Task: estimate the DFT-r2SCAN result for KSrNi₂H₆ (space group Fm-3m, cubic).
Answer: formation energy -0.31 eV per atom

Q: What does Boltzmann equation in r²SCAN give for ZnBeO2 (space group I-42d) (temperature: 300)?
A: The mean lattice thermal conductivity in r2SCAN at 300 K is 26.7 W/(m K), the lattice thermal conductivity in its worst direction at 300 K by the Boltzmann equation in r2SCAN is 23.48 W/(m K), the ratio of the best direction's lattice thermal conductivity to the worst's at 300 K by the Boltzmann equation in r2SCAN is 1.20, the mean width of the phonons, as a share of their frequency, at 300 K by the Boltzmann equation in r2SCAN is 0.89 % and the share of the lattice thermal conductivity that is tunnelling between modes at 300 K by the Boltzmann equation in r2SCAN is 1.14 %.

Task: estimate the DFT-r2SCAN result for Ca₂V₂O₇ (space group P-1, triclinic).
Answer: net magnetic moment 0.00 μB per atom

Q: What does DFT-r2SCAN give for the (11-23) face of Cu₃Sn₂Sb (space group P6₃/mmc, hexagonal)?
A: The surface energy is 0.81 J/m².

Task: estimate the DFT-r2SCAN result for the (0 1 0) face of Ba₃Pd₂S (space group Cmmm, orthorhombic).
Answer: surface energy 0.31 J/m²

Q: What does r²SCAN+rVV10 give for Cd₂GeSiAs₄ (space group I-4, tetragonal)?
A: The bulk modulus is 67 GPa.

Q: What does DFT-r2SCAN give for PdBi₂ (space group I4/mmm, tetragonal)?
A: The logarithmic mean energy of the phonons that couple in r2SCAN is 4.6 meV, the London penetration depth without defects in r2SCAN is 47 nm, the coherence length without defects in r2SCAN is 110 nm, the spread of the superconducting gap over the Fermi surface in r2SCAN is 43 % and the product of λ and the phonons' mean square energy in r2SCAN is 51 meV².

Task: estimate the DFT-r2SCAN result for LaLu₃Te₆ (space group C2/m, monoclinic) (temperature: 300).
Answer: lattice thermal conductivity in its best direction at 300 K by the Boltzmann equation in r2SCAN 2.76 W/(m K), mean lattice thermal conductivity with one isotope of each element at 300 K by the Boltzmann equation in r2SCAN 2.30 W/(m K), share of the heat-carrying phonons' scattering that is by four-phonon collisions at 300 K by the Boltzmann equation in r2SCAN 5.0 %, free path beyond which half of the heat is carried at 300 K by the Boltzmann equation in r2SCAN 35.0 nm, lattice thermal conductivity along a at 300 K by the Boltzmann equation in r2SCAN 2.72 W/(m K) and lattice thermal conductivity along b at 300 K by the Boltzmann equation in r2SCAN 2.37 W/(m K)

Q: What does DFT-r2SCAN give for Cs₂Sn₂O₃ (space group R-3m, rhombohedral)?
A: The formation energy is -1.56 eV per atom.

Task: estimate the DFT-r2SCAN result for the (10-11) face of Ca₂Mg₂Cu₆Zn₉ (space group R-3m, rhombohedral).
Answer: surface energy 1.14 J/m²

Task: estimate the DFT-r2SCAN result for LuWB₄ (space group Pbam, orthorhombic).
Answer: volume 10.2 Å³ per atom

Q: What does DFT-HSE06 give for Bi12O17(CO3) (space group R3)?
A: The net magnetic moment is 0.00 μB per atom.